Computed values

Formula & Symmetry & System & Functional & Remark & Result & expt. \\
\hline
InAl3As4 & Cm & - & HSE06@PBE & - & calculated E_g^dir 1.970 eV & - \\
calcium difluoride & I4/mmm & neutral interstitial copper atom (Cu_{i}), in-plane strain: +1% biaxial, plane: (001), cell size: 24 atoms, μ_Ca at the Ca-rich limit & GGA-PBE & - & formation energy E_f 5.2 eV & - \\
Ru2TaNbO8 & Immm & - & r²SCAN & doubtful: it includes the strain energy of another functional's geometry & formation energy per atom -2.1 eV atom⁻¹ & - \\
BaSnPCl & R3m & two-dimensional structure, 1L & rev-vdW-DF2 & doubtful & electron affinity χ 3.9 eV & - \\
rhombohedral barium metatitanate & - & fluorine incorporated on the oxygen sublattice (FO), 1 of 21 replaced & r²SCAN & - & cell parameter a 5.680 angstrom; cell parameter along the c axis 6.941 angstrom; ⟨d_NN⟩ (dopant site, 2-fold coordination) 2.211 angstrom; change in cell volume per atom -1.215 % & - \\
MnNiS2 & R-3m & (10-10) surface, 3.8 Å film & LDA & - & γ_surf 0.2 J/m² & - \\
alpha-quartz GeO2 & P3221 & N substituting for O, 16.7% N & GGA-PBEsol & doubtful & ⟨d_NN⟩ (dopant site, 2-fold coordination) 1.851 angstrom; change in cell volume per atom -0.259 % & - \\
palladium selenide Pd4Se & P-421c & (001) face, 5.6 Å thick film & GGA-PBEsol & - & mean density of states in a window of roughly ±0.2 eV centred on E_F 0.822 states/eV per atom & - \\
platinum nickel palladium silicide Pt4NiPdSi3 & Pm & - & PET-OMat-S (machine-learned potential) & - & isotropic shear modulus μ (Hill approximation) 53.26 GPa; Young's modulus (Voigt–Reuss–Hill average) 145.8 GPa; highest zone-center phonon frequency of the computed cell 399.0 cm-1; alloy formation enthalpy from the Amm2 parent compounds Pt4Pd2Si3 and Pt4Ni2Si3 -6.661 meV atom⁻¹ & - \\
Rb2SnBr2I4 & Imm2 & - & GGA-PBE & - & average volume per atom 44 Å³/atom & - \\
Sc4InN5 & C2/m & neutral N vacancy (next to 1 In and 5 Sc), 30-atom cell & LDA & - & calculated maximum gap around the Fermi energy 0.361 eV; calculated HOMO-LUMO gap 0.000 eV & - \\
tungsten molybdenum telluride WMoTe4 & - & neutral antisite molybdenum on the tungsten sublattice (MoW) in a sheet, in-plane strain ε_xx = ε_yy = +0.8%, 36 atoms per cell & LDA & - & electron affinity χ 4.2 eV & - \\
ε-dititanium nitride (001) surface & - & 7.6 Å thick film & r²SCAN & - & mean density of states in a window of roughly ±0.2 eV centred on E_F 0.861 states/eV per atom & - \\
bcc elemental iron (001) surface & - & 21.3 Å thick film & GGA-PBE & - & E_vac − E_F 3.9 eV & work function = 4.4 eV ((001) face, approximate value) \\
Fe-Co-Ni compound FeCoNi & Imm2 & (010) face, 8.8 Å thick film & GGA-PBEsol & - & mean density of states in a window of roughly ±0.2 eV centred on E_F 1.167 states/eV per atom; spin polarization near the Fermi level -68.61 %; largest local magnetic moment (spin contribution) 2.813 μ_B & - \\
SiGe2N4 & P21/m & (010) surface, 7.6 Å film & WC & - & IP 5.8 eV & - \\
niobium tungsten molybdenum sulfide NbWMo2S8 & P-6m2 & indium incorporated on the molybdenum sublattice (InMo), 1 of 8 replaced & r2SCAN+D3(BJ) & - & mean density of states in a window of roughly ±0.4 eV centred on E_F 0.298 states/eV per atom & - \\
ThTe2I2 & C2/m & sheet, 1 layer & HSE & - & electron affinity χ 3.7 eV & - \\
Al-W-Ru compound AlWRu & P3m1 & (11-20) face, 4.2 Å thick film & GGA-PBEsol & - & mean density of states in a window of roughly ±0.2 eV centred on E_F 0.967 states/eV per atom & - \\
lutetium nickel borocarbide (100) surface & I4/mmm & 5.2 Å thick film & GGA-PBE & - & γ_surf 2.3 J/m² & - \\
rhombohedral moly disulfide & - & two-dimensional structure, number of layers: 2 & LDA & doubtful & electron affinity χ 4.6 eV & MoS2 (P63/mmc): electron affinity = 4 eV \\
TaReS4 & Pm & sheet, 2 layers & HSEsol & - & calculated E_gap 1.4 eV & - \\
Cd7S5Te2 & R3m & - & HSE & - & calculated maximum gap around the Fermi energy 0.664 eV; calculated HOMO-LUMO gap 0.664 eV & - \\
hafnium tungsten carbide Hf3W3C5 & Cm & neutral tungsten vacancy defect (VW) (site 2 of 2), 33-site supercell, all Δμ = 0 relative to the elemental phases & GGA-PBEsol & - & formation energy E_f 3.5 eV & - \\
TlGaSeTe (100) surface & P4/mbm & 12.7 Å thick film & HSE06@PBE & - & electron affinity χ 4.7 eV & - \\
SiGeO4 & P21 & (100) surface, 8.8 Å film & GGA-PBE & - & electron affinity χ 5.8 eV & - \\
columbium & - & - & GGA-PBEsol & - & cell parameter a 3.265 angstrom; calculated density 8.863 g/cc; mean nearest-neighbour distance 2.828 angstrom; minimum interatomic distance 2.828 angstrom & a = 3.3 Å (293 K, X-ray diffraction), density = 8.57 g/cm³ (at STP) \\
TiSi3C4 & R3m & neutral C vacancy (site 1 of 4), 32-atom cell & GGA-PBE & doubtful: the moment doesn't fit the electron count, so bands are partly filled on this k-mesh & total magnetization of the cell 0.625 μ_B; largest local magnetic moment (spin contribution) 0.084 μ_B & - \\
pyrophanite (manganese metatitanate) & - & antimony incorporated on the titanium sublattice (SbTi), 1 of 8 replaced & GGA-PBE & doubtful: it includes the strain energy of another functional's geometry & energy of substitution 7.2 eV & - \\
tungsten monophosphide (11-20) surface & P-6m2 & 11.2 Å thick film & revPBE & doubtful: it includes the strain energy of another functional's geometry & γ_surf 2.3 J/m² & - \\
vanadium tin sulfide VSnS4 & C2/m & two-dimensional structure, 1L & PBE+D3(BJ) & - & cleaving energy 0.4 J/m² & - \\
hafnium zirconate & P-4m2 & - & LDA & - & calculated maximum gap around the Fermi energy 4.204 eV; calculated HOMO-LUMO gap 4.204 eV & - \\